HISS run on L12-ordered Fe3Pt, point defect Sb_Pt, 1 out of 8 (remark: doubtful: the cells may be in different spin or electronic states, so their differences needn't come from the stated change) finished: electronic DOS in a window of about ±0.4 eV centered on the Fermi energy = 0.185 states/eV per atom, spin polarization ratio near the Fermi energy = -1.94 %, total spin magnetic moment of the cell = 75.96 μB, largest single-site spin moment (m_max) = 3.231 μB
HSE06 run on B2 AlY, neutral point defect V_Al, 32-atom supercell finished: electronic DOS in a window of about ±0.4 eV centered on the Fermi energy = 0.345 states/eV per atom